- alpha-Al2O3, defect pair of a La substitutional on Al and a Zr substitutional on Al (La_Al–Zr_Al), charge +2, spin 1/2, about C1 symmetry, nucleus: Al with 6 O at 1.78 to 2.03 Å, 1.97 Å from the atom with the most spin: HSE06 quadrupole coupling constant CQ(²⁷Al) 5.44 MHz, asymmetry parameter of the electric-field-gradient (EFG) tensor 0.77, Voronoi atomic spin population ρ -0.007 electrons, spin-up minus spin-down s occupation in the atom's PAW sphere -0.002 electrons, net p-electron spin within the atom's projector augmented-wave sphere -0.003 electrons, d-projected spin magnetization within the atom's PAW sphere -0.002 electrons
- wurtzite AlN, defect pair of a Mg substitutional on Al and H in an interstitial position (Mg_Al–H_i), charge +1, spin 1/2, about Cs symmetry, nucleus: Al with 4 N at 1.87 to 1.91 Å, 1.91 Å from the atom with the most spin: PBEsol on HSE06 geometries quadrupole coupling constant CQ(²⁷Al) 3.39 MHz, Voronoi atomic spin population ρ 0.003 electrons